Simulation summary

compound	symmetry	case	experiment	theory	remark	E_f [eV atom⁻¹]
trigonal LiAg2H6	P321, #150	-	-	revPBE	doubtful: it includes the strain energy of another functional's geometry	0.37
Rh2Ni	P-3m1	-	-	MACE-MPA-0 (machine-learned potential)	-	0.04
InBr	-	2D form	-	LDA	doubtful: it includes the strain energy of another functional's geometry	-0.67
Co2Cu3	R-3m	-	-	SevenNet-l3i5 (machine-learned potential)	-	0.02
Mg2CdSbCl3	P4/mmm	-	-	PBE	-	-1.01
CaF2-type PtGa2	-	-	-	PBE	-	-0.59
cubic SrZrO3	-	-	SrZrO3 (Pnma): formation enthalpy = -1767.3 kJ/mol (298 K)	MACE-MPA-0+D3(BJ) (machine-learned potential)	-	-3.43
monoclinic Ni4Sn3Si	Pm, #6	-	-	MACE-MPA-0 (machine-learned potential)	-	-0.23
rhombohedral InAlN2	R3m, #160	-	-	optB88-vdW	doubtful: it includes the strain energy of another functional's geometry	-0.73
hexagonal VMn6Sn6	P6/mmm, #191	-	-	PBE	-	0.06
tetragonal Ca2SO	P4/mmm, #123	-	-	r2SCAN	doubtful: it includes the strain energy of another functional's geometry	-2.55
tetragonal MgGeO2	P4/nmm, #129	-	-	vdW-DF-cx	-	-1.73
In3P2As	I-4m2	-	-	PBE	-	-0.26
Al2NP	P3m1	-	-	PBE	-	-0.66
tetragonal Sr2TiIrO6	P4/mmm, #123	-	-	TPSS	-	-2.43
L12 PdFe3	Pm-3m	spins ferromagnetic	-	r²SCAN+rVV10	doubtful: it includes the strain energy of another functional's geometry	0.02
RuCoNiSi6	I4mm	-	-	PET-OMat-S (machine-learned potential)	-	-0.38
monoclinic ZrPtS2Se2	Pm, #6	-	-	PBE	doubtful: it includes the strain energy of another functional's geometry	-0.87
monoclinic LuV4Ag3O12	C2/m, #12	-	-	PBE+U	-	-2.06
inverse perovskite Sr3SnO	-	-	-	SevenNet-l3i5 (machine-learned potential)	-	-1.52
hexagonal CaMg14W	P-6m2, #187	-	-	r2SCAN	doubtful: it includes the strain energy of another functional's geometry	0.20
rhombohedral YSc2Al2N5	R3m, #160	-	-	RPBE	doubtful: it includes the strain energy of another functional's geometry	-1.27
hexagonal KGaSnO4	P63, #173	-	-	PBEsol	-	-1.72
rhombohedral Sc2InGaO6	R3, #146	-	-	PBE	doubtful: it includes the strain energy of another functional's geometry	-2.56
monoclinic Ga3AlAs4	Cm, #8	Cm order with 46% unlike pairs	-	PET-OMat-S (machine-learned potential)	-	-0.36
rhombohedral In2Al2As3Sb	R3m, #160	-	-	SevenNet-0 (machine-learned potential)	-	-0.28
orthorhombic FeCoPt2	Cmmm, #65	-	-	PBE	-	-0.17
trigonal TiSn2Se6	P-3m1, #164	-	-	optB88-vdW	-	-0.56
ScYAlN3	I4mm	-	-	PBE	-	-1.39
KSrHfBiO6	P42/mmc	-	-	SevenNet-0 (machine-learned potential)	-	-2.26
Cd3ZnSe4	Cmmm	-	-	PBEsol	-	-0.45
tetragonal Ba2TiTaO6	P4/mmm, #123	-	-	r2SCAN	-	-3.32